DFT results

Crystal & Symmetry & Theory & Remark & ΔH_mix relative to Ba2LaNbO6 (C2/m) and Sr2LaNbO6 (C2/m) [meV/atom] \\
\hline
monoclinic BaSrLaNbO6 & Cm & rev-vdW-DF2 & doubtful: the cell and its end members may not have kept one structure & 4.115 \\